With DFT (PBEsol), we obtain for Be in P63/mmc a phonon-limited electrical resistivity ρ<sub>c</sub> at 300 K of 4.203 micro-ohm cm, an EPC constant λ of 0.170 and a mean free path l<sub>e</sub> of conduction electrons at 300 K of 60.89 nm. As measured, it has a resistivity of 4.3 μΩ cm (hexagonal, single crystal, along c, 298 K) and an electron–phonon coupling constant of 0.24 (empirical value).